When zirconium replacing Hf at the (110) twin boundary in monoclinic HfO2 (q = 0, 1 solute atom per 1.15 nm²) is calculated with r²SCAN (remark: not checked against measurements), the segregation energy from a substitutional site in bulk HfO2 (negative if bound) (most stable site) is -0.03 eV.